Simulation summary

| crystal | case | functional | remark | co-adsorption energy of the two reactant molecules (negative if bound) [eV] | overall reaction energy (isolated reactants to isolated products) [eV] | rxn energy (sep. reactants → sep. products, best site found) [eV] | reaction energy before product desorption (relative to isolated reactants) [eV] |
|---|---|---|---|---|---|---|---|
| SiO2(101) surface in the α-cristobalite phase with a silanol number of 4.9 OH/nm² (single silanols) | etch step (*O)3Si(CH3) + HF(g) + H2O(g) → (*O)2SiF(CH3) + *OH + H2O(g) (HF breaking the Si-O back bond, with H2O as the proton's relay), computational cell spanning 1.63 nm² in the surface plane | r2SCAN+rVV10 | not checked against measurements | -1.42 | 0.53 | -0.48 | 0.12 |